crystal & symmetry & case & theory & average distance between the defect Si atom and 4 neighboring Si atoms [Å] \\
\hline
4H-SiC & P6$_{3}$mc & Si on the C site complexed with Si on the C site, 4H polytype, charge state +1, point group Cs & HSE06 at r2SCAN's lattice & 2.182 \\